Calculated properties

crystal	space group	functional	result
Zr2AlN	R3m	r2SCAN	electron-phonon resistivity at 300 K 26.7 μΩ-cm
ordered Ta₀.₇₅Nb₀.₂₅Pd	I4/mmm, No. 139	PBEsol	volume per atom 15.8 Å³ per atom